one hafnium atom incorporated on the aluminum sublattice of RuAl at 2.1 Å below the Al/Ru-terminated (110) face / rev-vdW-DF2 / height of Hf above the clean surface's top atoms: -2.05 Å / displacement of Hf from the lattice site: 0.07 Å / distance from Hf to the nearest Ru: 2.65 Å / distance from Hf to the nearest Al: 2.98 Å / Bader charge of Hf: 1.42 e / largest displacement of a host atom: 0.15 Å